{"compound": "C7H17NaO10", "space_group": "P21, No. 4", "method": "r2SCAN+rVV10", "elastic tensor component C11 [GPa]": 33.7, "elastic tensor component C12 [GPa]": 25.8, "elastic tensor component C13 [GPa]": 18.2, "elastic tensor component C22 [GPa]": 40.1, "elastic tensor component C23 [GPa]": 12.1, "elastic tensor component C33 [GPa]": 36.4}
{"compound": "Mn3CrO6", "space_group": "R-3, No. 148", "method": "r2SCAN+U", "average electron effective mass [mₑ]": 2.80}